{"compound": "H₂O* → OH* + H* on Ru(101̄5) precovered with 0.6 cymene nm⁻²", "system": "1.69 nm² cell, cymene: p-cymene", "method": "r2SCAN+rVV10//rev-vdW-DF2", "remark": "the same calculation in rev-vdW-DF2 missed its lab check on clean surfaces' barriers; the search may have missed a lower arrangement of the layer; the clean surface's cell may differ in width", "energy of the transition state less that on the clean surface, both relative to the gas [eV]": 0.23}
{"compound": "corundum (Al₂O₃)", "system": "v_O–C_O pair, defect charge -1, C1 point symmetry", "method": "HSE06 at r2SCAN's lattice", "mean distance from C to 4 Al neighbours (for the defect's C) [Å]": 1.876}
{"compound": "VN/o-Hf₀.₅Zr₀.₅O₂/VN stack in short circuit ((001)-oriented Pca2_1 film, N-terminated (111) electrodes)", "system": "d = 8 cation planes, ordered cation sublattice, B1-phase VN strained to be commensurate with the film, one domain, abrupt junctions, P referred to the cubic fluorite parent phase", "method": "RPBE on r2SCAN+rVV10 geometries", "remark": "the same calculation in HSE06 missed its lab check; an electrode reconstructed; sensitive to spin", "electron barrier (interface that the polarization points toward) [eV]": 3.03, "hole barrier (interface that the polarization points toward) [eV]": 1.19}
{"compound": "hydroxylated α-cristobalite SiO₂(101) (single silanols, 4.9 OH/nm²)", "system": "C atom (in C10H10O3Sc; bonded to H and 2 C; C-C 1.35 to 1.47 Å) of the adsorbed product of the step O-Sc(C5H5)2* + O3 → O-Sc(C5H5)(C5H5O3)* (earlier: ScCp3 binds at O-H and loses Cp as CpH), surface coverage 0.61 nm⁻²", "method": "PBEsol ΔSCF on r2SCAN+rVV10 geometries", "remark": "its lab check passed, but had no case like this; the product may have lower forms", "core-level C 1s binding energy (from the vacuum level of the adsorbate-free surface, calibrated to one measured line) [eV]": 289.91}
{"compound": "gas-phase dissociative ionization e⁻ + BMe2(SiMe3) → BMe2⁺ + SiMe3 + 2 e⁻", "method": "ωB97M-V//ωB97X-D3(BJ)", "remark": "not checked against measurements", "thermochemical threshold energy at 0 K [eV]": 9.58}
{"compound": "hydroxylated rutile SnO₂(110) with 4.7 terminal and 4.7 bridging OH groups per nm²", "system": "reaction O-H* + O-GaEt2* → (O)2GaEt* + C2H6 (later ligand exchange; following O-H* + GaEt3 → O-GaEt2* + C2H6; the grafted Ga is bonded to one O and one OH of the surface), lateral cell area of 1.29 nm²", "method": "transition-state theory on RPBE//r2SCAN+rVV10", "remark": "r2SCAN+rVV10 missed its lab check on barriers; a lower path may exist; other bonds change too; sensitive to the slab's thickness", "log10 of the rate constant of crossing the barrier in s⁻¹ (100 °C)": -0.9, "log10 of the rate constant of crossing the barrier in s⁻¹ (200 °C)": 1.9, "log10 of the rate constant of crossing the barrier in s⁻¹ (300 °C)": 3.7, "log10 of the rate constant of crossing the barrier in s⁻¹ (400 °C)": 4.9}
{"compound": "gas-phase reaction of Mo(C₆H₆)(CO)₂ with CH₄ giving the oxidative-addition product MoH(C₆H₆)(CH₃)(CO)₂", "method": "ωB97M-V//ωB97X-D3(BJ)", "Eckart tunneling factor at the highest transition state (100 °C)": 1.6, "Eckart tunneling factor at the highest transition state (200 °C)": 1.3, "Eckart tunneling factor at the highest transition state (300 °C)": 1.2, "Eckart tunneling factor at the highest transition state (400 °C)": 1.2}
{"compound": "bond scission step CH₂CH* → C₂H₂* + H* on the Al/Rh-terminated (110) facet of RhAl decorated with Al adatoms at 15.8 nm⁻²", "system": "lateral cell area: 1.01 nm²", "method": "harmonic transition-state theory on r2SCAN+rVV10//rev-vdW-DF2", "remark": "the same calculation in rev-vdW-DF2 missed its lab check on clean surfaces' barriers; the surface itself rearranges", "log10 of the forward rate constant in s⁻¹ (200 °C)": 5.0, "log10 of the forward rate constant in s⁻¹ (300 °C)": 6.4, "log10 of the forward rate constant in s⁻¹ (400 °C)": 7.4, "log10 of the backward rate constant in s⁻¹ (300 °C, per site at unit coverages)": 7.5}
{"compound": "the gas-phase dissociation AsCl2(OiPr)⁻ → AsCl(OiPr)⁻ + Cl", "method": "ωB97M-V//ωB97X-D3(BJ)", "remark": "not checked against measurements", "dissociation energy at 0 K [eV]": 3.39}
{"compound": "uncoated rutile-phase TiO₂(110)", "system": "ordered monolayer of the carboxylic acid C7H6O2 (R-COOH → RCOO* + H*, R = phenyl, H* on a surface anion), coverage 5.23 molecules nm⁻², 2 per surface cell", "method": "r2SCAN+rVV10 on rev-vdW-DF2 geometries", "remark": "not checked against measurements; sensitive to the slab's thickness; not every molecule is bonded to the surface; protons moved, so the layer isn't quite the equation's product", "reaction energy per molecule (from the uncoated surface and the gas, negative if favourable) [eV]": -1.81}
{"compound": "the reaction Si2Cl6* → 2 SiCl3* on Si-terminated IrSi(011) (axes b < a < c) precovered with 19.1 Ir per nm²", "system": "1.57 nm² cell", "method": "harmonic transition-state theory on rev-vdW-DF2", "remark": "this method missed its lab check on clean surfaces' barriers; the surface itself rearranges; DFT didn't follow the whole path; the saddle is mainly another motion than the bond's breaking; may be too fast, as any rise to the separated fragments isn't counted", "log10 of the forward rate constant in s⁻¹ (200 °C)": 5.5, "log10 of the forward rate constant in s⁻¹ (300 °C)": 6.7, "log10 of the forward rate constant in s⁻¹ (400 °C)": 7.6}
{"compound": "Al-terminated NiAl(100) slab with Mo substituted at one Al site 5.7 Å below the surface", "method": "BEEF-vdW on rescaled rev-vdW-DF2 geometries", "remark": "the same calculation in rev-vdW-DF2 missed its lab check on pure metals; the clean slab may be magnetic", "substitution energy (Mo taken from solid Mo, Al returned to solid Al) [eV]": 2.41}
{"compound": "clean Al(111) surface after addition of 4.8 O/nm²", "system": "recoil ejection of Al from the surface, Al kicked along the outward surface normal with 6.754 eV, bonded by 8 Al-Al and 2 Al-O bonds, 0.70 Å beneath the topmost atom, 0.83 nm² supercell, T = 0 K, single trajectory", "method": "r2SCAN molecular dynamics", "kinetic energy of the Al along the normal (at 66.42 fs) [eV]": 1.53, "kinetic energy of the Al along the normal (at 83.76 fs) [eV]": 0.93, "kinetic energy of the Al along the normal (at 104.76 fs) [eV]": 0.62, "kinetic energy of the Al along the normal (at 128.76 fs) [eV]": 0.46}
{"compound": "fragmentation SiH₃SiH₂SiH₂(a) → SiH₂SiH₂(a) + SiH₃(a) on (210)-oriented HfSi with silicon termination (axis convention b < c < a)", "method": "harmonic transition-state theory on optB88-vdW//rev-vdW-DF2", "remark": "the same calculation in rev-vdW-DF2 missed its lab check on barriers; no saddle was found on the path", "log10 of the backward rate constant in s⁻¹ (300 °C, per site at unit coverages)": 7.1}
{"compound": "beta-Ga₂O₃", "system": "Sn_Ga–Mg_Ga pair, charge +1, spin 1/2, on the Ga site with 6 O at a mean 2.00 Å and the Ga site with 6 O at a mean 2.00 Å, about C1 symmetry, nucleus: O with 2 Ga at 1.81 to 1.82 Å and 1 Mg at 1.98 Å, 2.89 Å from the atom with the most spin", "method": "r2SCAN on HSE06 geometries", "quadrupole coupling eQVzz/h of ¹⁷O [MHz]": 4.92, "net spin on the atom (in its Voronoi cell) [electrons]": 0.059}
{"compound": "otherwise uncovered (101̄0) surface of AlN", "system": "reaction Ga(CH3)3(g) + NH2* → NH(Ga(CH3)2)* + CH4(g) (exchange with a surface group; the two bonds swap partners) at a surface Al atom, H on an adjacent N, 1.23 nm² surface cell", "method": "r2SCAN+rVV10", "remark": "not checked against measurements; other bonds change too; the reference surface relaxed to a lower form; the surface rearranged as it relaxed", "reaction energy (from the separated reactants to the separated products) [eV]": -1.67, "reaction energy (from the separated reactants to the adsorbed products, before desorption) [eV]": -1.34}